Calculated properties

diamond cubic silicon, complex of substitutional gold and a carbon interstitial defect, charge -2, spin 1/2, about Cs symmetry, nucleus: Si with 1 C at 1.86 Å, 3 Si at 2.30 to 2.49 Å and 1 Au at 2.42 Å, 1.86 Å from the atom with the most spin
functional: r²SCAN on HSE06 geometries
remark: another electronic state than HSE06's; the isotropic part lacks core polarization
Fermi-contact hyperfine coupling a for silicon-29: 25.9 MHz
axial spin-dipolar term b of the ²⁹Si A-tensor (A∥ = a_iso + 2b): -0.07 MHz